First-principles data

cubic niobium metal (Im-3m, no. 229), bound vacancy–fluorine pair, F coordinated by 5 Nb, vacancy formation energy included, F referenced to gas-phase F<sub>2</sub>
functional: r2SCAN meta-GGA
remark: not checked against measurements
solution energy (without zero-point energy): -1.12 eV
solution energy (with zero-point energy): -1.11 eV

cubic trimolybdenum silicide (Pm-3n, no. 223), Fe<sub>Mo</sub> center, chemical potentials bounded by the elemental phases or spontaneous vacancy formation, competing compounds not considered
functional: optB86b-vdW on r2SCAN geometries
remark: not checked against measurements
solution energy (Mo-rich, Fe from bulk Fe): 0.86 eV
solution energy (Si-rich, Fe from bulk Fe): 0.45 eV

tetragonal tantalum metal (P4<sub>2</sub>/mnm, no. 136), B<sub>i</sub> center, most favorable B site, 7-fold coordinated by Ta, μ_B = μ(α-rhombohedral B)
functional: r2SCAN+rVV10 on rescaled r2SCAN geometries
remark: the same calculation in r2SCAN missed its lab check on heats of solution
solution energy (without zero-point energy): -0.43 eV

Sn interstitial in a-Ta<sub>3</sub>N<sub>5</sub>, q = +3, midgap Fermi level, mean over the most stable site in each supercell
functional: r2SCAN+rVV10 on r2SCAN geometries
remark: not checked against measurements; a learned potential made the glass; charge or spin leaves the guest in some cells
solution energy (against bulk Sn): -1.08 eV
solution energy (against a free Sn atom): -4.47 eV

ZrB2 (P6/mmm), Be on B's site, rich limits set by the pure elements or spontaneous vacancies, ignoring other compounds
functional: optB86b-vdW on r2SCAN geometries
remark: not checked against measurements; may not be converged with the cell's size
solution energy (Zr-rich, Be from bulk Be): -0.69 eV
solution energy (B-rich, Be from bulk Be): 0.89 eV

hexagonal AlTi<sub>2</sub>C (P6<sub>3</sub>/mmc, no. 194), nitrogen trapped by the aluminum vacancy, N with 2 Al and 2 Ti neighbors, including Al vacancy formation, chemical potentials from gaseous N<sub>2</sub> for N and the pure element for Al
functional: r2SCAN meta-GGA
remark: not checked against measurements
solution energy (without zero-point energy): 1.47 eV
solution energy (with zero-point energy): 1.47 eV

tetragonal copper dialuminide (I4/mcm, no. 140), Sb<sub>Cu</sub> center, chemical potentials bounded by the elemental phases or spontaneous vacancy formation, competing compounds not considered
functional: PBEsol on r2SCAN geometries
remark: not checked against measurements
solution energy (Cu-rich, Sb from bulk Sb): 2.23 eV
solution energy (Al-rich, Sb from bulk Sb): 1.71 eV

amorphous As2Se3, one NH3 molecule, at one cell's lowest site, centred 2.97 Å from the nearest atom of the undisturbed glass, closest contact N to As 2.64 Å
functional: r2SCAN+rVV10
remark: not checked against measurements; a learned potential made the glass
solution energy (from the free gas, negative if bound): -0.54 eV
zero-point correction to the solution energy: 0.08 eV

hexagonal hafnium diboride (P6/mmm, no. 191), Bi<sub>B</sub> center
functional: r2SCAN meta-GGA
remark: not checked against measurements; may not be converged with the cell's size
solution energy (against bulk Bi and bulk B): 11.77 eV

TaC (Fm-3m), Nb on Ta's site
functional: RPBE on r2SCAN geometries
remark: not checked against measurements
solution energy (against bulk Nb and bulk Ta): 0.05 eV

an extra Ru atom in amorphous Sc2O3, charge +2, Fermi level at mid-gap, mean over cells' lowest sites
functional: r2SCAN+rVV10 on r2SCAN geometries
remark: not checked against measurements; a learned potential made the glass; the glass settled further in some cells
solution energy (against bulk Ru): 2.52 eV
solution energy (against a free Ru atom): -4.15 eV

Ru interstitial in a-WO<sub>3</sub>, net charge 0, mean of per-cell minimum-energy sites
functional: r2SCAN+rVV10 on r2SCAN geometries
remark: not checked against measurements; a learned potential made the glass; charge or spin leaves the guest in some cells; the glass settled further in some cells
solution energy (against bulk Ru): 1.76 eV
solution energy (against a free Ru atom): -4.91 eV

Pd2Si (P-62m), Ru on Pd's site, the lowest of the inequivalent sites
functional: optB86b-vdW on r2SCAN geometries
remark: not checked against measurements
solution energy (against bulk Ru and bulk Pd): 0.83 eV

orthorhombic dinickel silicide (Pnma, no. 62), Bi<sub>Si</sub> center
functional: PBEsol on r2SCAN geometries
remark: not checked against measurements
solution energy (against bulk Bi and bulk Si): 3.82 eV

orthorhombic rhodium silicide (Pnma, no. 62), Ta<sub>Rh</sub> center, chemical potentials bounded by the elemental phases or spontaneous vacancy formation, competing compounds not considered
functional: r2SCAN meta-GGA
remark: not checked against measurements; may not be converged with the cell's size
solution energy (Rh-rich, Ta from bulk Ta): 2.01 eV
solution energy (Si-rich, Ta from bulk Ta): 0.31 eV

NbB2 (P6/mmm), Be on Nb's site
functional: r2SCAN meta-GGA
remark: not checked against measurements; the ideal crystal is unstable in this method
solution energy (against bulk Be and bulk Nb): 2.43 eV